First-principles data

Ac8(AsO3)7(AsO4) in Pm by DFT-r2SCAN => crystal density 7.50 g/cm3, energy relative to competing phases 25 meV/atom, cohesive energy 5.66 eV/atom
HgCd2F6 in Immm by r2SCAN+rVV10 => crystal density 7.51 g/cm3, energy relative to competing phases 2 meV/atom, cohesive energy 3.20 eV/atom
BeGa2Te4 in I-4 by r2SCAN+rVV10 => crystal density 5.52 g/cm3, energy relative to competing phases -8 meV/atom, cohesive energy 3.26 eV/atom
Sr2FeTiO6 in P4/mmm by r2SCAN+U => crystal density 5.32 g/cm3, energy relative to competing phases 10 meV/atom, D(E_F) 0.07 per eV per atom